Within DFT (r2SCAN), Pd2ZrAl [R-3m] is found to have an electric field gradient V_zz at Pd of 3.92 ×10²¹ V/m², a palladium electric field gradient (EFG) asymmetry parameter of 0.00, a Pd quadrupolar coupling constant C_Q (absolute value) of 62.6 MHz, a highest nuclear quadrupole resonance frequency of palladium of 18.8 MHz, an electric field gradient V_zz at Zr of -4.08 ×10²¹ V/m² and a zirconium electric field gradient (EFG) asymmetry parameter of 0.00. MnIr3Ga2 [Cmmm] was studied in DFT (r2SCAN), where its electric field gradient V_zz at Mn equals 1.12 ×10²¹ V/m², its manganese electric field gradient (EFG) asymmetry parameter equals 0.09, its Mn quadrupolar coupling constant C_Q (absolute value) equals 8.93 MHz and its highest nuclear quadrupole resonance frequency of manganese equals 2.67 MHz. Within DFT (r2SCAN), Sr2ZnO2Cl2 [I4/mmm] is found to have an electric field gradient V_zz at Cl of 1.11 ×10²¹ V/m², a chlorine electric field gradient (EFG) asymmetry parameter of 0.00, a Cl quadrupolar coupling constant C_Q (absolute value) of 2.20 MHz and a highest nuclear quadrupole resonance frequency of chlorine of 1.10 MHz. Within r2SCAN+U, CsBe2UCl8 [R-3] is found to have an electric field gradient V_zz at Cs of 4.98 ×10²¹ V/m², a cesium electric field gradient (EFG) asymmetry parameter of 0.00, a Cs quadrupolar coupling constant C_Q (absolute value) of 0.413 MHz, a highest nuclear quadrupole resonance frequency of cesium of 0.089 MHz, an electric field gradient V_zz at Be of -0.37 ×10²¹ V/m² and a beryllium electric field gradient (EFG) asymmetry parameter of 0.00. Within DFT (r2SCAN), Hf2TaFe5B2 [P4/mbm] is found to have an electric field gradient V_zz at Hf of 7.55 ×10²¹ V/m², a hafnium electric field gradient (EFG) asymmetry parameter of 0.50, a Hf quadrupolar coupling constant C_Q (absolute value) of 616 MHz, a highest nuclear quadrupole resonance frequency of hafnium of 128 MHz, an electric field gradient V_zz at Ta of -4.78 ×10²¹ V/m² and a tantalum electric field gradient (EFG) asymmetry parameter of 0.00. Within DFT (r2SCAN), Hf2TiRh [P4/mmm] is found to have an electric field gradient V_zz at Hf of -9.80 ×10²¹ V/m², a hafnium electric field gradient (EFG) asymmetry parameter of 0.99, a Hf quadrupolar coupling constant C_Q (absolute value) of 798 MHz, a highest nuclear quadrupole resonance frequency of hafnium of 153 MHz, an electric field gradient V_zz at Ti of -3.41 ×10²¹ V/m² and a titanium electric field gradient (EFG) asymmetry parameter of 0.00. Within DFT (r2SCAN), Al2AmCmO6 [Imm2] is found to have an electric field gradient V_zz at Al of 0.25 ×10²¹ V/m², an aluminum electric field gradient (EFG) asymmetry parameter of 0.90, an Al quadrupolar coupling constant C_Q (absolute value) of 0.878 MHz and a highest nuclear quadrupole resonance frequency of aluminum of 0.236 MHz. Zr3Ru [Immm] was studied in DFT (r2SCAN), where its electric field gradient V_zz at Ru equals -4.75 ×10²¹ V/m², its ruthenium electric field gradient (EFG) asymmetry parameter equals 0.43, its Ru quadrupolar coupling constant C_Q (absolute value) equals 52.8 MHz and its highest nuclear quadrupole resonance frequency of ruthenium equals 15.3 MHz.